Computed values

compound & system & theory & remark & result \\
\hline
bare Cu(111) & reaction AlHMe2 → AlHMe* + Me* (AlHMe2 = hydridodimethylaluminium), 0.88 nm² cell & optB88-vdW//r2SCAN+rVV10 & r2SCAN+rVV10 missed its lab check on barriers & transition-state energy relative to the adsorbed state 0.63 eV; transition-state energy relative to the separated reactants -0.74 eV \\
tetragonal P42/nmc Hf$_{0.5}$Zr$_{0.5}$O$_2$ with Mg substituting 3.12% of the cation sites and charge-compensating vacancies on 1.56% of the O sites & clamped to the polar phase's (001) plane at +1% biaxial strain, in its own lowest orientation, one quasi-random Zr16Hf15MgO63 cell & PBEsol & not checked against measurements; the tetragonal cell is distorted, and is tetragonal only on average & smallest pseudocubic lattice constant 5.042 angstrom; intermediate pseudocubic lattice parameter 5.083 angstrom; longest pseudocubic lattice parameter 5.286 angstrom \\